Simulation summary

Ag2Cu3Ge in R-3m by r2SCAN+SOC -> density of states within about 0.2 eV of the Fermi level 0.298 states/eV per atom
Sc4PdNi2Cu in R-3m by r2SCAN+rVV10 -> density of states within about 0.2 eV of the Fermi level 0.610 states/eV per atom
NbB4 in P63/mmc, #194 by HSE06 -> density of states within about 0.2 eV of the Fermi level 0.203 states/eV per atom
Pt2Cu3 in R-3m, #166, +2.4% (0001) biaxial strain by r2SCAN -> density of states within about 0.2 eV of the Fermi level 0.385 states/eV per atom, energy relative to the unstrained cell 15.35 meV/atom, mean in-plane stress, positive in tension 7.291 GPa